DFT results

WC run on NbVTi2Si4 [Pmmm] finished: density of states within about 0.2 eV of the Fermi level = 0.578 states/eV per atom
PBE run on W3Ta5 [P2/m, No. 10], under +1.5% shear between [001] and [010] finished: density of states within about 0.2 eV of the Fermi level = 0.796 states/eV per atom, energy relative to the unstrained cell = 1.026 meV/atom, shear stress = 1.253 GPa
PBEsol+SOC run on TaWMo2 [P2/m, No. 10], (001) biaxial strain, ε = +2% finished: density of states within about 0.2 eV of the Fermi level = 0.430 states/eV per atom, mean Fermi velocity = 6.796 10⁵ m/s
LDA run on VIr3 [Pm-3m], on the lattice of TaIr3 finished: density of states within about 0.2 eV of the Fermi level = 0.614 states/eV per atom, mean Fermi velocity = 4.410 10⁵ m/s
PBE run on AgGa4 [P-6m2], on the lattice of AgAl4 finished: density of states within about 0.2 eV of the Fermi level = 0.331 states/eV per atom
LDA run on Zr2NCl [P-6m2, No. 187], (0001)-plane biaxial strain: +2.4%, cell clamped out of plane finished: density of states within about 0.2 eV of the Fermi level = 0.442 states/eV per atom, mean Fermi velocity = 3.550 10⁵ m/s
PBEsol run on CoPdNi2 [C2/m, No. 12], +2% [100] uniaxial strain, lateral dimensions fixed finished: density of states within about 0.2 eV of the Fermi level = 1.202 states/eV per atom, mean Fermi velocity = 2.663 10⁵ m/s, spin polarisation near the Fermi level = -74.39 %, largest spin moment on one atom = 1.842 μB, energy relative to the unstrained cell = 5.315 meV/atom, uniaxial stress, positive in tension = 7.212 GPa
WC run on zinc monoselenide [P6_3/mmc, No. 194] finished: density of states within about 0.2 eV of the Fermi level = 0.161 states/eV per atom, mean Fermi velocity = 3.574 10⁵ m/s
LDA run on WN [P63/mmc] finished: density of states within about 0.2 eV of the Fermi level = 0.383 states/eV per atom, mean Fermi velocity = 8.360 10⁵ m/s
SCAN run on Fe6PtNi [P4/mmm], +1.5% uniaxial strain along [110] finished: density of states within about 0.2 eV of the Fermi level = 0.591 states/eV per atom, spin polarisation near the Fermi level = -58.91 %, largest spin moment on one atom = 2.967 μB
r2SCAN run on cobalt distannide [I4/mcm, No. 140] finished: density of states within about 0.2 eV of the Fermi level = 0.446 states/eV per atom
LDA run on AuVOSe [Pmm2, No. 25] finished: density of states within about 0.2 eV of the Fermi level = 0.761 states/eV per atom, mean Fermi velocity = 2.696 10⁵ m/s, largest spin moment on one atom = 0.000 μB
PBE run on Au3AgSn4 [R3, No. 146], (0001) biaxial strain, ε = -0.5% finished: density of states within about 0.2 eV of the Fermi level = 0.454 states/eV per atom, energy relative to the unstrained cell = 0.312 meV/atom, mean in-plane stress, positive in tension = -0.317 GPa
PBE run on wolfram finished: density of states within about 0.2 eV of the Fermi level = 0.449 states/eV per atom, mean Fermi velocity = 7.864 10⁵ m/s
WC run on InAlAs2 [P4/mmm] finished: density of states within about 0.2 eV of the Fermi level = 0.503 states/eV per atom, mean Fermi velocity = 6.811 10⁵ m/s
revTPSS run on ZrGa [Pnma, No. 62] finished: density of states within about 0.2 eV of the Fermi level = 0.544 states/eV per atom
r2SCAN run on Co3Ag3Al2 [Fmmm, No. 69] finished: density of states within about 0.2 eV of the Fermi level = 0.417 states/eV per atom, spin polarisation near the Fermi level = -21.15 %, largest spin moment on one atom = 1.654 μB
r2SCAN run on CuAlPBr, 2D form (remark: doubtful) finished: density of states within about 0.2 eV of the Fermi level = 0.468 states/eV per atom
PBE run on NbW2Mo [Pmmm, No. 47], (001) biaxial strain, ε = -0.5% finished: density of states within about 0.2 eV of the Fermi level = 0.432 states/eV per atom, mean Fermi velocity = 7.500 10⁵ m/s, mean in-plane stress, positive in tension = -2.134 GPa
PBEsol run on La2ScRuO6 [Fm-3m] finished: density of states within about 0.2 eV of the Fermi level = 0.360 states/eV per atom, spin polarisation near the Fermi level = -59.29 %, largest spin moment on one atom = 0.701 μB
r2SCAN run on SnGe [P3m1, No. 156] finished: density of states within about 0.2 eV of the Fermi level = 0.468 states/eV per atom, mean Fermi velocity = 10.21 10⁵ m/s
LDA run on Ag3In2Sn [P4/mmm, No. 123] finished: density of states within about 0.2 eV of the Fermi level = 0.369 states/eV per atom
PBE run on AuBiSe2 [P3m1, No. 156] finished: density of states within about 0.2 eV of the Fermi level = 0.252 states/eV per atom, mean Fermi velocity = 4.021 10⁵ m/s
r2SCAN run on Ti4CN2 [I4/mmm] finished: density of states within about 0.2 eV of the Fermi level = 0.586 states/eV per atom
PBEsol run on FeCo2NiB2 [Fmm2, No. 42], (100) biaxial strain, ε = -3% finished: density of states within about 0.2 eV of the Fermi level = 0.939 states/eV per atom, spin polarisation near the Fermi level = -48.67 %, largest spin moment on one atom = 1.722 μB, energy relative to the unstrained cell = 22.18 meV/atom, mean in-plane stress, positive in tension = -14.24 GPa
AM05 run on InLiO [P4/mmm, No. 123] finished: density of states within about 0.2 eV of the Fermi level = 0.158 states/eV per atom, mean Fermi velocity = 7.309 10⁵ m/s
SCAN run on delta-tantalum(III) nitride [Fm-3m, No. 225] finished: density of states within about 0.2 eV of the Fermi level = 0.397 states/eV per atom
r2SCAN run on TaNb4N5 [P-6m2, No. 187], (11-20) biaxial strain, ε = -1.2% finished: density of states within about 0.2 eV of the Fermi level = 0.069 states/eV per atom, energy relative to the unstrained cell = 7.504 meV/atom, mean in-plane stress, positive in tension = -9.248 GPa
PBEsol run on CrTiN2 [P4/mmm, No. 123], [001] axis strained uniaxially by +3.6% finished: density of states within about 0.2 eV of the Fermi level = 0.419 states/eV per atom, mean Fermi velocity = 4.856 10⁵ m/s, spin polarisation near the Fermi level = 5.93 %, largest spin moment on one atom = 2.357 μB, energy relative to the unstrained cell = 18.60 meV/atom, uniaxial stress, positive in tension = 17.47 GPa
r2SCAN+D3(BJ) run on GeSc2Te4 [R-3m, No. 166] finished: density of states within about 0.2 eV of the Fermi level = 0.740 states/eV per atom
revTPSS run on monoclinic titanium(II) oxide (remark: doubtful) finished: density of states within about 0.2 eV of the Fermi level = 0.282 states/eV per atom
PBE run on CaSnO2S [P4/mmm, No. 123] (remark: doubtful) finished: density of states within about 0.2 eV of the Fermi level = 0.054 states/eV per atom